Computed values

* V2Nb2S5Se3 [Pm]: r²SCAN+D3(BJ) net spin moment 0.26 μB/atom
* Ag$_{5}$Pd$_{4}$ [Immm], with the lattice vectors of Pd$_{4}$Cu$_{5}$: HSE06 computed E$_{gap}$ 0.00 eV